Computed values

PBEsol predicts that Pb7Sn3 (C2/m) has an average Pb-site bond length (12 nearest neighbors) of 3.452 Å. PBEsol gives In2Pb (C2/m) an average Pb-site bond length (12 nearest neighbors) of 3.399 Å.